According to DFT (r2SCAN), Sc2RhCuGa4 [Amm2] has a mean Sc Bader volume of 11.5 Å^3, a mean Rh Bader volume of 21.1 Å^3, a mean Cu Bader volume of 16.2 Å^3 and a mean Ga Bader volume of 17.3 Å^3.
At the DFT (r2SCAN) level, Pt7Ag4 [C2/m] shows a Pt 5d contribution to N(EF) in states per eV per Pt atom of 0.99 and an Ag 4d contribution to N(EF) in states per eV per Ag atom of 0.064.
According to r²SCAN+rVV10, Sr2GeSe4 [Ama2] has a hydrostatic pressure coefficient of the energy gap of -35.7 meV/GPa, a calculated band gap volume deformation potential of 1.18 eV, a calculated derivative of the smallest direct gap with respect to ln V of 1.18 eV and a B of 33.0 GPa.
According to DFT (r2SCAN), Y2MgAg2 [P4/mbm] (remark: metallic, and in good metals electrons carry most of the heat) has a Pugh ratio (K/G) of 4.84, a longitudinal elastic wave velocity (vl) of 3.78 km s⁻¹, a transverse elastic wave velocity vt of 1.52 km s⁻¹, an average sound velocity of 1.73 km s⁻¹, a Debye temperature of 177 K and a κL,min of 0.45 W m⁻¹ K⁻¹.
At the DFT (r2SCAN) level, YSc6Zr [P-6m2] shows a zz component of the Y electric-field-gradient tensor in its principal axis system of 1.41 ×10²¹ V/m², an Y-site field-gradient asymmetry parameter of 0.00, a zz component of the Zr electric-field-gradient tensor in its principal axis system of 0.48 ×10²¹ V/m², a Zr-site field-gradient asymmetry parameter of 0.00, a magnitude of the Zr quadrupole coupling constant of 2.02 MHz and a Zr NQR frequency ν_NQR (highest line) of 0.607 MHz.
According to r²SCAN+rVV10, BaPdPtSb2 [I4/mmm] has an avg. Im ε_inter for λ from 800 to 2500 nm of 21.
According to DFT (r2SCAN), ScHfPTe [R3m] has a bulk modulus B0 of 95 GPa.
At the DFT (r2SCAN) level, NbCuAl [I4mm] shows a number of electrons in occupied 4d states per Nb atom of 4.4, an EF-referenced center of mass of the occupied Nb 4d partial DOS of -2.28 eV, a number of electrons in occupied 3d states per Cu atom of 9.7, an EF-referenced center of mass of the occupied Cu 3d partial DOS of -3.89 eV, a number of electrons in occupied 3p states per Al atom of 2.4 and an EF-referenced center of mass of the occupied Al 3p partial DOS of -3.94 eV.
At the hybrid DFT (HSE06) level, SrGa2NpBr8 [P2/m] shows a calculated Eg of 1.43 eV.
According to DFT (r2SCAN), Nb5Mo [Cmmm] has a V/N of 17.6 Å^3/atom.
According to DFT (r2SCAN), Mg3In5 [I4/mmm] has a formation enthalpy of -0.10 eV/atom.
According to DFT (r2SCAN), Ni14ZnGa [Amm2] has a maximum ρλ over the transport axes of 10.9 ×10⁻¹⁶ Ω m² and a spin polarization of the current of 49 %.